First-principles data

Task: estimate the r2SCAN result for a Ga atom (bonded to 4 O; 2.51 Å from the defect) at an O vacancy holding two H (charge +2; as one H on metal and a hydroxyl; the missing O was bonded to 2 In and 1 Zn; nearest metals In at 2.1 Å, In at 2.1 Å, Zn at 2.6 Å, Zn at 3.6 Å and Zn at 3.6 Å) in reduced-density amorphous InGaZnO4 (ρ = 5.53 g cm⁻³) (remark: not checked against measurements; a learned potential made the glass; without the cell's charged background, about 0.2 eV higher per unit of positive charge; with the core hole its sign may differ).
Answer: initial-state Ga 1s binding energy relative to the average for gallium in the defect-free film 0.22 eV and change in the atom's initial-state Ga 1s binding energy on introducing the defect 0.41 eV

Q: What does r2SCAN give for a Ga atom (bonded to 4 O; 2.77 Å from the defect) at interstitial H (charge +1; as a hydroxyl; nearest metals Ga at 2.3 Å, Ga at 2.3 Å, Ga at 2.8 Å, Ga at 2.8 Å and Ga at 3.2 Å) in amorphous Ga2O3 (remark: not checked against measurements; a learned potential made the glass; without the cell's charged background, about 0.2 eV higher per unit of positive charge; with the core hole its sign may differ)?
A: The initial-state Ga 1s binding energy relative to the average for gallium in the defect-free film is -0.06 eV and the change in the atom's initial-state Ga 1s binding energy on introducing the defect is 0.12 eV.